{"compound": "In3TaO7", "space_group": "#2", "method": "r²SCAN shifted to the HSE06 gap", "n(589 nm) at 37° from c": 2.11, "RI at 589 nm (vibration direction 47° from b)": 2.17, "index of refraction at 34° to the a-axis for a wavelength of 589 nm": 2.22}
{"compound": "ZnCr5S8", "space_group": "#119", "method": "r²SCAN shifted to the HSE06 gap", "refractive index perpendicular to the c axis at 589 nm": 3.18, "refractive index at 589 nm for light polarized along c": 3.41}
{"compound": "CoPdF6", "space_group": "#148", "method": "r²SCAN+U shifted to the HSE06 gap", "refractive index perpendicular to the c axis at 589 nm": 2.57, "refractive index at 589 nm for light polarized along c": 2.85}
{"compound": "RuSi4P4", "space_group": "#1", "method": "r²SCAN shifted to the HSE06 gap", "n(589 nm) at 24° from c": 3.92, "refractive index at 589 nm nearly normal to the ac plane": 3.98, "index of refraction at 44° to the a-axis for a wavelength of 589 nm": 4.06}